DFT results

orthorhombic LiSi$_2$N$_3$ (Cmc2$_1$, No. 36)
functional: derived from the RPA on formation and cohesion (on PBEsol's orbitals)
formation energy per N atom by the RPA: -2.43 eV